DFT results

Task: estimate the HSE06 hybrid DFT result for GeNb7S16 in P-1.
Answer: calculated Eg^dir 0.39 eV

Task: estimate the HSE06 hybrid DFT result for Ba6Mg2Sb2Te5 in R-3m.
Answer: calculated Eg^dir 2.11 eV and calculated SOC-corrected band gap 1.40 eV

Task: estimate the HSE06 hybrid DFT result for monoclinic Sn₂GeO₄ in P2₁/c, No. 14.
Answer: calculated Eg^dir 2.46 eV and density 5.84 g/cm³

Q: What does r2SCAN meta-GGA give for monoclinic ZrAs₂O₇ in P2₁/c, No. 14?
A: The calculated Eg^dir is 4.80 eV.

Task: estimate the HSE06 hybrid DFT result for tetragonal CuBeP in P4/nmm, No. 129.
Answer: calculated Eg^dir 1.62 eV

Q: What does HSE06 hybrid DFT give for orthorhombic MgHfO₃ in Pna2₁, No. 33?
A: The calculated Eg^dir is 6.45 eV and the calculated SOC-corrected band gap is 6.42 eV.

Q: What does HSE06 hybrid DFT give for tetragonal NaCa₃SiS₃ in P4̄2m, No. 111?
A: The calculated Eg^dir is 1.07 eV.

Task: estimate the HSE06 hybrid DFT result for trigonal LaPrF₆ in P321, No. 150 (remark: 4f levels left out).
Answer: calculated Eg^dir 9.93 eV

Q: What does r2SCAN+U give for CsNaMnAs2O6 in P21?
A: The calculated Eg^dir is 3.55 eV.

Task: estimate the HSE06 hybrid DFT result for orthorhombic SrPoO₃ in P2₁2₁2₁, No. 19.
Answer: calculated Eg^dir 3.42 eV

Q: What does HSE06 hybrid DFT give for trigonal La₂TeS₂ in P3̄m1, No. 164?
A: The calculated Eg^dir is 3.03 eV and the calculated SOC-corrected band gap is 2.50 eV.

Task: estimate the r2SCAN meta-GGA result for cubic Mg(CN)₂ in P4̄3m, No. 215.
Answer: calculated Eg^dir 7.05 eV